Formula	Space group	Functional	B_0 [GPa]
W3Ba2Na2O12	P1, #1	r2SCAN	34